## amorphous HfO2 with 6.7 F per nm², top Hf atom (originally bonded to 5 F and 1 O) carrying 1 PMe3, 1.19 nm² cell
r²SCAN+rVV10 results
remark: a state may be metastable; one patch of a glass that a learned potential made; the surface is metastable, as it has a lower form
Bader net atomic charge (NAC) of Hf: 2.73 e
total net charge on the ligands (Bader): 0.23 e
outward displacement of the Hf atom: -0.46 Å
shortest bond distance from the Hf atom to the surface: 2.01 Å
number of remaining Hf–surface bonds: 7